We ran B2GP-PLYP-D3(BJ)//ωB97X-D3(BJ) on the gas-phase dissociation Hf(SiMe3)Cl3 → HfCl3 + SiMe3 (remark: not checked against measurements) and found that its bond dissociation energy at 0 K is 2.80 eV.

We ran HSE06 on r2SCAN geometries on an O atom (bonded to 1 In, 1 Ga and 1 Zn; 3.22 Å from the defect) at an O vacancy (charge +2; the missing O was bonded to 2 In, 1 Ga and 1 Zn; nearest metals In at 2.3 Å, In at 2.3 Å, Zn at 2.5 Å, Ga at 2.9 Å and In at 3.3 Å) in amorphous mixed oxide of indium, gallium and zinc in the atomic proportions 5:1:3 (remark: such values missed their lab check; a learned potential made the glass; the structure isn't a minimum in HSE06; includes a lasting rearrangement of the glass) and found that its quadrupole coupling C_Q of ¹⁷O is 5.72 MHz.

When Y in place of Hf paired with a vacancy of O at the 180° domain wall on (110) in polar orthorhombic (Pca21) HfO2 (with the tetragonal pattern reversed and the polar layers in register, charge +1, defect at (0, 0, 0) and (0.25, -0.25, 0.25) of the non-polar parent's cell, 3-fold O site, one defect per 73 Å² of wall, wall moving with oxygen crossing the cation plane) is calculated with r2SCAN+rVV10 (remark: not checked against measurements; depends on the cell's width; an upper bound; uncorrected for its images' field, which can attract the wall), the barrier for the wall to step through the defect (easier direction) is 0.179 eV, the barrier for the wall to step through the defect (harder direction) is 1.160 eV, the highest overall climb for the wall to pass the defect (easier direction) is 1.339 eV and the highest overall climb for the wall to pass the defect (harder direction) is 1.340 eV.

We ran r²SCAN on interstitial O atom in the vicinity of the SiO2/Si3N4 interface (1.9 Å inside a-SiO2 from interface 1, Si coordination number 2 (q = +2) and 2 (q = -2)) (remark: one site in one model; a metastable level in HSE06; includes a wider rearrangement of the stack; the defect moves or rebonds away from this site; the same calculation in HSE06 missed its lab check) and found that its transition level above valence band of amorphous Si3N4 (0/-1) is 2.63 eV.

When TaCl5 + Si2Cl6 → Ta(SiCl3)Cl4 + SiCl4 (silylation, gas phase) is calculated with transition-state theory with Eckart tunneling on PW6B95-D3(BJ)//ωB97X-D3(BJ) (remark: not checked against measurements; a far lower saddle may exist), the log10 of the rate constant in cm³ molecule⁻¹ s⁻¹ (100 °C, high-pressure limit) is -37.8, the log10 of the rate constant in cm³ molecule⁻¹ s⁻¹ (200 °C, high-pressure limit) is -33.1, the log10 of the rate constant in cm³ molecule⁻¹ s⁻¹ (300 °C, high-pressure limit) is -30.1 and the log10 of the rate constant in cm³ molecule⁻¹ s⁻¹ (400 °C, high-pressure limit) is -27.9.

We ran HSE06 on the F adatom defect in free-standing monolayer WSe2 (2H phase) (remark: such sites, shapes and spins missed their lab check) and found that its height of the F atom above the sheet's outer atomic plane (charge 0) is 1.77 Å, its Bader charge of the F atom (charge 0) is -0.60 e, its net spin moment (charge -1) is 0.0 μB, its distance from the F atom to its nearest neighbour, Se (charge -1) is 2.54 Å, its height of the F atom above the sheet's outer atomic plane (charge -1) is 1.72 Å and its Bader charge of the F atom (charge -1) is -0.80 e.

We ran PBE0-D3(BJ) on gaseous LuI3 and found that its Lu-I distance (centre to ligand) is 2.752 Å, its intrinsic atomic orbital charge on the central Lu is 0.93 e and its Bader charge on the central Lu is 1.94 e.

When the gas-phase ion-pair formation e⁻ + Ru(EtCp)Et → RuEt⁺ (rearranged) + EtCp⁻ + e⁻ is calculated with B2GP-PLYP-D3(BJ)//ωB97X-D3(BJ) (remark: not checked against measurements), the thermochemical threshold energy at 0 K is 9.59 eV.